{"compound": "monolayer MoS2 under 1.5% of biaxial tension", "method": "HSE06+D3(BJ)//r²SCAN+rVV10", "remark": "a thin slab's edges, which may be those of its other face", "valence band maximum relative to the vacuum level [eV]": -6.31, "conduction band minimum relative to the vacuum level [eV]": -4.50}
{"compound": "Si(111), with one CH3 on each top Si atom", "method": "HSE06+D3(BJ)//r²SCAN+rVV10", "remark": "a thin slab's edges, which may be those of its other face", "valence band maximum relative to the vacuum level [eV]": -4.23, "conduction band minimum relative to the vacuum level [eV]": -2.56}